{"formula": "Mg2Cd4S5Se", "sg": "P3m1", "case": "Ag substituting for Mg (next to 1 S and 3 Se), 1 in 6", "xc": "LDA", "remark": "doubtful: the moment doesn't fit the electron count, so bands are partly filled on this k-mesh", "total magnetic moment per cell [Bohr magnetons]": 0.555, "largest local magnetic moment (spin contribution) [Bohr magnetons]": 0.111}
{"formula": "GeSi2N4", "sg": "Pm", "case": "Al substituting for Ge (site 1 of 2), 1 in 4", "xc": "PBEsol", "remark": "doubtful", "total magnetic moment per cell [Bohr magnetons]": 0.149, "largest local magnetic moment (spin contribution) [Bohr magnetons]": 0.070}
{"formula": "Li2SrGeS4", "sg": "I-42m, #121", "case": "chlorine-for-sulfur substitution (ClS), biaxial ε∥ = +0.8% on (001), 6.25% Cl", "xc": "PBE", "total magnetic moment per cell [Bohr magnetons]": 0.993, "largest local magnetic moment (spin contribution) [Bohr magnetons]": 0.256}
{"formula": "zinc metasilicate", "sg": "Imm2, #44", "case": "aluminum-for-zinc substitution (AlZn), with 25% aluminum", "xc": "PBE0", "remark": "doubtful", "total magnetic moment per cell [Bohr magnetons]": 0.250, "largest local magnetic moment (spin contribution) [Bohr magnetons]": 0.042}
{"formula": "La5YO9", "sg": "Cm, #8", "case": "fluorine-for-oxygen substitution (FO) (site 1 of 9), 1-in-18 replacement", "xc": "r²SCAN", "total magnetic moment per cell [Bohr magnetons]": 1, "largest local magnetic moment (spin contribution) [Bohr magnetons]": 0.034}
{"formula": "SrSnS3", "sg": "Pnma", "case": "Bi substituting for Sn, 1 in 8", "xc": "PBEsol", "remark": "doubtful", "total magnetic moment per cell [Bohr magnetons]": 0.316, "largest local magnetic moment (spin contribution) [Bohr magnetons]": 0.031}
{"formula": "demicheleite-(Cl) (bismuth sulfochloride)", "sg": "Pnma, #62", "case": "phosphorus-for-sulfur substitution (PS), 1-in-8 replacement", "xc": "r2SCAN+D3(BJ)", "total magnetic moment per cell [Bohr magnetons]": 0.960, "largest local magnetic moment (spin contribution) [Bohr magnetons]": 0.175}
{"formula": "Mg3Zn3TeSe5", "sg": "P31m, #157", "case": "antimony-for-selenium substitution (SbSe) (next to 1 Mg and 3 Zn), with 20% antimony", "xc": "mBJ", "remark": "doubtful: the moment doesn't fit the electron count, so bands are partly filled on this k-mesh", "total magnetic moment per cell [Bohr magnetons]": 0.750, "largest local magnetic moment (spin contribution) [Bohr magnetons]": 0.182}
{"formula": "MgB2TiO6", "sg": "R-3, #148", "case": "copper-for-magnesium substitution (CuMg), with 25% copper", "xc": "RPBE", "total magnetic moment per cell [Bohr magnetons]": 1, "largest local magnetic moment (spin contribution) [Bohr magnetons]": 0.661}
{"formula": "scandium aluminate", "sg": "R3, #146", "case": "zirconium-for-scandium substitution (ZrSc) (site 2 of 2), 1-in-8 replacement", "xc": "WC", "total magnetic moment per cell [Bohr magnetons]": 1, "largest local magnetic moment (spin contribution) [Bohr magnetons]": 0.287}
{"formula": "hexagonal gallium(II) sulfide", "case": "arsenic-for-sulfur substitution (AsS), 1-in-16 replacement", "xc": "r2SCAN+D3(BJ)", "total magnetic moment per cell [Bohr magnetons]": 0.938, "largest local magnetic moment (spin contribution) [Bohr magnetons]": 0.205}
{"formula": "Sn2PtS4Se2", "sg": "P3m1, #156", "case": "bismuth-for-selenium substitution (BiSe) (next to 3 Pt), 1-in-8 replacement", "xc": "HSE03", "remark": "doubtful", "total magnetic moment per cell [Bohr magnetons]": 0.998, "largest local magnetic moment (spin contribution) [Bohr magnetons]": 0.224}